compound, space group, system, functional, remark, result
V7Ni, I4/mmm, "point defect Co_Ni, site fraction 1/4", DFT-r2SCAN, -, mean density of states in a window of roughly ±0.4 eV centred on EF 1.063 states/eV per atom
MgHfZr6, P4/mmm, "Ti substituting for Zr (next to 4 Hf and 8 Zr), 1 in 24", DFT-HSE06, -, mean density of states in a window of roughly ±0.4 eV centred on EF 0.946 states/eV per atom
Co2Ga3, P-3m1, "point defect Co_i⁰, 30-atom host supercell", DFT-HSE06, -, mean density of states in a window of roughly ±0.4 eV centred on EF 0.439 states/eV per atom
GaB2, P6/mmm, -, DFT-HSE06, -, mean density of states in a window of roughly ±0.4 eV centred on EF 0.145 states/eV per atom
La6Sb5Se, C2/m, "point defect K_La (site 1 of 2), site fraction 1/18", DFT-PBEsol, -, mean density of states in a window of roughly ±0.4 eV centred on EF 0.210 states/eV per atom
WPt6In, P4/mmm, "point defect Va_Pt⁰ (next to 4 In and 8 Pt), 32-atom host supercell", DFT-HSE06, -, mean density of states in a window of roughly ±0.4 eV centred on EF 0.479 states/eV per atom
Pt2AgSn4, R-3m, "point defect O_i⁰, 28-atom host supercell", DFT-r2SCAN, -, mean density of states in a window of roughly ±0.4 eV centred on EF 0.300 states/eV per atom
Sc6Ag5Bi, Immm, "neutral Ag vacancy (site 3 of 3), 24-atom cell", DFT-PBEsol, doubtful: it relaxed to a cell whose proportions differ from the given one's by over 8%, mean density of states in a window of roughly ±0.4 eV centred on EF 1.087 states/eV per atom
HfZrCN, P4mm, "point defect Zr_Hf⁰ (next to 1 C and 5 N), 48-atom host supercell", r²SCAN+rVV10, -, mean density of states in a window of roughly ±0.4 eV centred on EF 0.224 states/eV per atom
K2BaTa3O9, P-3m1, "point defect Nb_Ta (site 2 of 2), site fraction 1/6", DFT-r2SCAN, -, mean density of states in a window of roughly ±0.4 eV centred on EF 0.143 states/eV per atom
In2Al, Fddd, "neutral In vacancy (13-fold site), 36-atom cell", DFT-r2SCAN, -, mean density of states in a window of roughly ±0.4 eV centred on EF 0.427 states/eV per atom
Y8CP3Se3, R-3m, "point defect C_i⁰, 30-atom host supercell", DFT (LDA), -, mean density of states in a window of roughly ±0.4 eV centred on EF 0.433 states/eV per atom
Y4Bi3, I-43d, "point defect Bi_Y⁰, 28-atom host supercell", DFT-r2SCAN, -, mean density of states in a window of roughly ±0.4 eV centred on EF 0.804 states/eV per atom
Mg3YSc3, P6_3/m, -, OFR2, -, mean density of states in a window of roughly ±0.4 eV centred on EF 1.379 states/eV per atom
Ti2Nb5Mo, I4/mmm, -, DFT-r2SCAN, -, mean density of states in a window of roughly ±0.4 eV centred on EF 1.389 states/eV per atom
Sr8Pd5Au, I-4, "point defect Va_Sr⁰ (next to 3 Pd), 28-atom host supercell", DFT-r2SCAN, -, mean density of states in a window of roughly ±0.4 eV centred on EF 0.421 states/eV per atom
Mg3Ni4P4, C2/m, "point defect Cu_Ni, site fraction 1/12", BEEF-vdW, -, mean density of states in a window of roughly ±0.4 eV centred on EF 0.434 states/eV per atom
Pd3NiSi4, Pm, "point defect Va_Pd⁰ (site 3 of 3), 32-atom host supercell", DFT-PBEsol, -, mean density of states in a window of roughly ±0.4 eV centred on EF 0.286 states/eV per atom
Co3Ni2Cu5, P3m1, -, WC, -, mean density of states in a window of roughly ±0.4 eV centred on EF 0.755 states/eV per atom; spin polarization near EF -49.45 %; maximum local spin moment 1.708 μ_B
Pd3S, Cmcm, "point defect Sb_Pd (10-fold site), 8.33% Sb doping", OFR2, -, mean density of states in a window of roughly ±0.4 eV centred on EF 0.558 states/eV per atom
6H-BaRuO3, P63/mmc, "K substituting for Ba (site 1 of 2), 1 in 6", DFT-PBEsol, -, mean density of states in a window of roughly ±0.4 eV centred on EF 0.651 states/eV per atom
LaYGaAl, F-43m, "point defect La_Y⁰, 32-atom host supercell", DFT-r2SCAN, -, mean density of states in a window of roughly ±0.4 eV centred on EF 0.438 states/eV per atom
full-Heusler HfNi2Sn, -, -, BEEF-vdW, -, mean density of states in a window of roughly ±0.4 eV centred on EF 0.567 states/eV per atom
Mg2Cu3Zn, P6_3/mmc, "point defect Zn_Mg⁰, 36-atom host supercell", r²SCAN+D4, -, mean density of states in a window of roughly ±0.4 eV centred on EF 0.328 states/eV per atom
WMo5N6, R32, "Zr substituting for Mo (site 1 of 3), 1 in 20", EV93, -, mean density of states in a window of roughly ±0.4 eV centred on EF 0.551 states/eV per atom
GdIn, R-3m, -, mBEEF, -, mean density of states in a window of roughly ±0.4 eV centred on EF 0.758 states/eV per atom; spin polarization near EF 17.69 %; maximum local spin moment 7.029 μ_B
Ti2Rh4Ni2B, I4/mmm, "point defect Hf_Ti, site fraction 1/8", r²SCAN+rVV10+SOC, -, mean density of states in a window of roughly ±0.4 eV centred on EF 0.535 states/eV per atom
Cu3Au-type VIr3, -, "point defect In_V, site fraction 1/8", optB86b-vdW, -, mean density of states in a window of roughly ±0.4 eV centred on EF 0.649 states/eV per atom
Zr3In2Al, P4/mmm, -, DFT-r2SCAN, -, mean density of states in a window of roughly ±0.4 eV centred on EF 0.628 states/eV per atom
TaW3S4Se4, Pm, "point defect Bi_W (site 3 of 3), site fraction 1/6", rVV10, -, mean density of states in a window of roughly ±0.4 eV centred on EF 0.447 states/eV per atom
BaCo2S3, Cmcm, "point defect As_S (4-fold site), site fraction 1/12", BEEF-vdW, doubtful: the result may owe much to the strain of another method's geometry, mean density of states in a window of roughly ±0.4 eV centred on EF 0.714 states/eV per atom; spin polarization near EF 4.63 %; net μ_spin per cell 8.391 μ_B; maximum local spin moment 0.909 μ_B
MgVRu2, P4/mmm, "point defect Va_V⁰, 32-atom host supercell", DFT-HSE06, -, mean density of states in a window of roughly ±0.4 eV centred on EF 0.593 states/eV per atom